DFT results

At the PBEsol on HSE06 geometries level, a Be atom occupying a B lattice site adjacent to a Be atom occupying a B lattice site in h-BN [P63/mmc] (at the measured lattice, charge -1, spin 1/2, about C2 symmetry, nucleus: B with 3 N at 1.42 to 1.45 Å, 3.13 Å from the atom with the most spin) shows an isotropic hyperfine parameter a for ¹¹B of -1.04 MHz, an axial part b of the boron-11 hyperfine tensor (where A∥ = a + 2b) of -0.56 MHz, a nuclear quadrupole coupling constant of ¹¹B of 3.60 MHz and a ∫(ρ↑ − ρ↓) dV over the atom's Voronoi cell of 0.005 electrons.